Within r²SCAN with HSE06 band edges, the point defect Oᵢ in Ca₂BiO₂(AsO₄) (Cmc2₁) (remark: further charges may be stable) is found to have a (+1/0) CTL above the VBM of 0.63 eV, a (+1/0) CTL below the CBM of 3.90 eV, a (0/-2) CTL above the VBM of 1.71 eV and a (0/-2) CTL below the CBM of 2.81 eV. Within r²SCAN+rVV10 with HSE06 band edges, the point defect Teᵢ in Cd₃ZnTe₄ (P4̄3m) is found to have a (+1/0) CTL above the VBM of 0.34 eV and a (+1/0) CTL below the CBM of 1.38 eV. The point defect V_S in orthorhombic perovskite BaZrS₃ (on the 4c site with fractional coordinates (0.5, 0.25, 0.56)) was studied in r²SCAN+rVV10 with HSE06 band edges (remark: further charges may be stable), where its (+2/+1) CTL above the VBM equals 1.80 eV, its (+2/+1) CTL below the CBM equals 0.00 eV, its (+1/0) CTL above the VBM equals 1.81 eV and its (+1/0) CTL below the CBM equals 0.00 eV. Within HSE06, F on Se's site in Tl2HfSe3 (P21/m) (site 2e at 0.13 0.25 0.69) is found to have a (+1/0) CTL above the VBM of 1.01 eV and a (+1/0) CTL below the CBM of 0.01 eV.